{"formula": "spinel cadmium indate", "sg": "Fd-3m", "xc": "PBEsol", "electron band mass [m_e]": 0.14}
{"formula": "W3MoSe8", "sg": "Pmm2", "xc": "rev-vdW-DF2", "remark": "doubtful", "electron band mass [m_e]": 0.74}